DFT results

| Crystal | Case | Functional | Remark | H_rel (298 K, separated reactants as zero) [kJ/mol] |
|---|---|---|---|---|
| product complex of the gas-phase protolysis Ir(EtCp)(cod) + HI → Ir(cod)I + EtCpH | singlet; EtCpH: 1-ethylcyclopentadiene, cod: 1,5-cyclooctadiene | PW6B95-D3(BJ)//ωB97X-D3(BJ) | not checked against measurements | -53.5 |
| the reactant complex of the gas-phase protolysis WCl5 + (CH3)2NNH2 → W(CH3N(CH3)NH)Cl4 + HCl | doublet | PBE0-D3(BJ)//ωB97X-D3(BJ) | not checked against measurements; strong spin-orbit coupling is left out | -114.5 |
| product complex of the gas-phase reaction Si(CH3)2(N(CH3)2)2 + B(OH)(OSiH3)2 → Si(CH3)2(N(CH3)2)(OB(OSiH3)2) + HN(CH3)2 | singlet; second reactant: a molecular model of boron's hydroxyl; surface modeled: silica | PW6B95-D3(BJ)//ωB97X-D3(BJ) | not checked against measurements | -116.4 |
| complex of TiBr3I with AlBrI2 formed when TiBr4 and AlI3 exchange ligands in the gas phase | spin-zero state | PBE0-D3(BJ)//ωB97X-D3(BJ) | not checked against measurements | -52.7 |